Simulation summary

At the DFT-r2SCAN level, a (11-21) slab of hexagonal GaPtZr (P-62m) shows a surface energy γ of 1.7 J/m2. According to DFT-PBEsol, triclinic AsCu24S5Se6 (P1) has a D_calc of 6.71 g cm⁻³, an energy relative to competing phases of 39 meV atom⁻¹ and a DOS at the Fermi level of 0.15 per eV per atom. At the DFT-PBEsol level, tetragonal CsIn4Ta6Ti4 (P4/mmm) shows a formation enthalpy of 0.0 eV per atom. At the r2SCAN+rVV10 level, ZnBe4Se5 (I-4) shows a D_calc of 4.57 g cm⁻³, an energy relative to competing phases of 9 meV atom⁻¹ and a cohesive energy per atom of 3.98 eV per atom. At the DFT-r2SCAN level, orthorhombic GeTh (Cmcm) shows a formation enthalpy of -0.8 eV per atom. According to DFT-r2SCAN, triclinic Cu2Pb5S8Sr2 (P-1) has a total magnetic moment per atom of 0.0 μB/atom. At the r2SCAN+rVV10 level, the (001) surface of EuIn23As8Se23Br (Cm) shows a surface energy γ of 0.5 J/m2. According to DFT-r2SCAN, tetragonal NbRu has a total magnetic moment per atom of 0.2 μB/atom.